According to r2SCAN on r2SCAN+rVV10 geometries, a C atom (in C12H16HfN; bonded to 3 H and C; one of 2 alike) of the adsorbed product of the step O-Hf(MeCp)2(OMe)* + NH3 → O-Hf(MeCp)2(NH2)* + MeOH (earlier: Hf(MeCp)2Me(OMe) binds at O-H and loses Me as CH4) on α-cristobalite SiO₂ (101) with silanol number α_OH = 4.9 nm⁻² (single silanols) (coverage = 0.61/nm2) (remark: the product may have lower forms) has a ground-state Bader charge of C of -0.04 e, a Q_Bader of C (final state, incl. core-hole charge) of -1.11 e, an adsorbate Bader electron gain in the core-hole state (overstates charge transfer) of 0.07 and a peak-to-peak variation of the initial-state carbon 1s shift among like atoms of 0.15 eV.

At the r2SCAN on r2SCAN+rVV10 geometries level, a C atom (in C11H24HfN3, which has no bond to the surface; bonded to 3 H and N; 3.9 Å above the adsorbate-free surface's top heavy atom) of reacted HfCp(NMe2)3 (turned into C11H24HfN3 (with H from the slab, with no bond to the surface)) on Ru(0001) with 1 ML of H in fcc sites (coverage = 0.99/nm2) (remark: other products may be lower; the hole is probably overscreened in this small cell; a charge-transfer final state, so the main line may lie higher) shows a Q_Bader of C (final state, incl. core-hole charge) of -0.76 e and an adsorbate Bader electron gain in the core-hole state (overstates charge transfer) of 0.46.

At the r2SCAN on r2SCAN+rVV10 geometries level, a C atom (in C3H9Si; bonded to 3 H and Si; C-Si 1.90 Å) of the adsorbed product of the step SiMe3Cl → SiMe3* + Cl* on clean α-Al₂O₃(0001) slab (coverage = 0.73/nm2) (remark: the product may have lower forms) shows a ground-state Bader charge of C of -0.76 e, a Q_Bader of C (final state, incl. core-hole charge) of -1.42 e and an adsorbate Bader electron gain in the core-hole state (overstates charge transfer) of 0.12.